First-principles data

Q: What does PBEsol (partly with r2SCAN force constants) + T-matrix and Boltzmann transport give for Ir on the C site in 4H-silicon carbide [P6₃mc, No. 186] (4H, C(k) site, q = +1, defect concentration 1×10²⁰ cm⁻³, free-carrier scattering neglected) (remark: the same calculation in r2SCAN missed its lab check on dopants that give free carriers; the defect's scattering is probably a little low; from a small supercell, whose images affect the defect strongly)?
A: The lattice thermal conductivity at 300 K (perpendicular to c) is 133 W/(m K) and the lattice thermal conductivity at 300 K (along c) is 117 W/(m K).